{"formula": "Ge(100)-(2×1) surface with one OH and one H per dimer (all OH on the same side of the dimer row)", "case": "etch step (*Ge)2(*GeH)Ge(OH) + HCl(g) → (*Ge)2(*GeH)GeCl + H2O(g) (HCl replacing OH), at the Ge initially bonded to O at 1.80 Å and to Ge at 2.44, 2.45 and 2.52 Å, breaking its 1.80 Å bond, 1.28 nm² cell", "xc": "transition-state theory on HSE06-D3(BJ)//r2SCAN+rVV10 with a ωB97M-V cluster correction", "remark": "r2SCAN+rVV10 missed its lab check on barriers; a higher saddle may lie on the way; a proton is already shared or passed in the adsorbed state; the saddle covers only a later part of the step", "log10 of the rate constant of crossing the barrier in s⁻¹ (from the adsorbed state, 25 °C)": 9.0, "log10 of the rate constant of crossing the barrier in s⁻¹ (from the adsorbed state, 250 °C)": 10.7, "log10 of the rate constant of crossing the barrier in s⁻¹ (from the adsorbed state, 600 °C)": 11.7}
{"formula": "AlH2(acac)* → AlH2* + acac* on Pt(111)", "case": "acac: acetylacetonate", "xc": "optB88-vdW//rev-vdW-DF2", "remark": "this method puts whole depositions too far uphill; a bond is so stretched that an adsorbate may be little more than its pieces", "reaction energy (each species adsorbed separately) [eV]": -0.82}
{"formula": "clean (001) surface of InAs in the β2(2×4) structure", "case": "reaction SiH4(g) → SiH3* + H* (dissociative adsorption) at the two atoms of one dimer (bare As and bare As), upper dimer, 2.96 nm² supercell", "xc": "transition-state theory on RPBE//r2SCAN+rVV10", "remark": "r2SCAN+rVV10 missed its lab check on barriers", "log10 of the rate of crossing the barrier in s⁻¹ (from the gas at 1 Torr, per free site, 400 °C)": -9.3, "log10 of the rate of crossing the barrier in s⁻¹ (from the gas at 1 Torr, per free site, 550 °C)": -6.9, "log10 of the rate of crossing the barrier in s⁻¹ (from the gas at 1 Torr, per free site, 700 °C)": -5.2}
{"formula": "supported Pd_4 cluster on bare RuAl(110)", "case": "most stable cluster geometry obtained, surface reaction not included", "xc": "DFT-PBEsol", "remark": "the same calculation in r2SCAN+rVV10 missed its lab check", "binding energy per atom against isolated adatoms (positive if bound) [eV]": 0.15, "energy to detach one atom as an isolated adatom [eV]": 0.24, "energy per atom relative to the bulk metal [eV]": 0.00, "binding energy per atom against free atoms (positive if bound) [eV]": 4.45, "energy to split into adsorbed clusters of 2 and 2 atoms [eV]": 0.44}